ordered Sr₀.₅Ca₀.₅ZnO₂ [P2₁/c, #14] | DFT-r2SCAN | volume per atom 12.9 Å^3/atom
Zr₂MnCo₄SnSb₂ [P3m1, #156] | DFT-r2SCAN | volume per atom 16.6 Å^3/atom